[DD-RSH-CAM] MnTiF6 (Fm-3m), +2% strain applied along the [111] axis: calculated Eg = 8.45 eV
[HSE12s] LaAgMgAl4 (P4/mmm): calculated Eg = 0.00 eV
[HISS] Mo4SiCN2 (Pmm2): calculated Eg = 0.00 eV
[DSH] CsRbIn2Cl6 (Cm): calculated Eg = 6.12 eV
[LDA] Ra2ZnWO6 (Fm-3m): calculated Eg = 2.95 eV
[GGA-PBEsol] Sb4AlNAs4 (I-4), +1% strain along the [110] axis, no transverse cell relaxation: calculated Eg = 0.00 eV
[GAM] SnCu (R-3m) (remark: doubtful: it relaxed to a cell whose proportions differ from the given one's by over 8%): calculated Eg = 0.00 eV
[HSE] AgRhCuSi (F-43m): calculated Eg = 0.00 eV
[AM05+U] CuZnHgBSe4 (I-4): calculated Eg = 0.63 eV
[r²SCAN] FrCs2TaO4 (I-42m): calculated Eg = 3.79 eV
[HSE] Al2CO (I-42d), -2% strain applied along the [100] axis: calculated Eg = 2.83 eV
[GW (G₀W₀@HSE06)] K3NaCl4 (Cmmm): calculated Eg = 8.44 eV
[HISS] B2 MgLa (Pm-3m): calculated Eg = 0.00 eV; vs measured: band gap = 0 eV (a metal, no gap)
[HSE] ordered Sn0.2Si0.3Ge0.5 (R3m): calculated Eg = 0.37 eV
[HSE] Ba2Sr2O3 (Cmm2): calculated Eg = 0.66 eV
[DD-PBE0] SnPtS3Se (Cm), +1% strain applied along the [001] axis: calculated Eg = 1.10 eV
[HSE] Zr4ZnInN2 (P-6m2): calculated Eg = 0.00 eV
[HSE] Ba2Zn4Al2SiGe (Amm2), -2.25% strain applied along the [001] axis: calculated Eg = 0.00 eV
[rev-vdW-DF2] BaZn2P2 (P-3m1), with the lattice vectors of SrZn2P2: calculated Eg = 0.41 eV
[HISS] Au2Cu (C2/m): calculated Eg = 0.00 eV
[GGA-PBEsol] Al6P5As (P-4m2), +0.8% strain applied along the [001] axis: calculated Eg = 1.27 eV
[r²SCAN] YBiO2S (P3m1), with the lattice vectors of LaBiO2S: calculated Eg = 2.71 eV
[HSE06+D3(BJ)] Ti2TaS5Se (P3m1), pressure: 3 GPa: calculated Eg = 0.00 eV
[r²SCAN] CaAgSn3 (I4mm): calculated Eg = 0.00 eV
[rVV10] WTiMoS6 (P3m1): calculated Eg = 0.00 eV
[PBEsol+DMFT] Co3Pt6Cu2Ni (C2/m): calculated Eg = 0.00 eV
[HSE] Cd2Zn2S3Se (Pmm2): calculated Eg = 2.23 eV
[MVS] K2Li2ThO4 (C2/m): calculated Eg = 4.11 eV
[HSE] Hf2S (P63/mmc), +2.4% biaxial strain parallel to (10-10), zero out-of-plane strain: calculated Eg = 0.00 eV
[LDA] Cd4Hg3S6Se (R3m), pressure: 4 GPa: calculated Eg = 0.00 eV
[r²SCAN] Hg3BeSe2Te2 (Pmm2) (remark: doubtful: so small a gap may close between the k-points): calculated Eg = 0.07 eV
[HISS] ZrSe2 (P21/m), on the lattice of ZrS2: calculated Eg = 1.15 eV; vs measured: unstrained ZrSe2 (phase not stated): band gap = 1.2 eV (single crystal, 298 K, indirect, E perpendicular to c, optical transmission)